Simulation summary

InGa4AsSb4 (space group Cm)
functional: r2SCAN meta-GGA
cell volume per atom: 28.7 Å³ per atom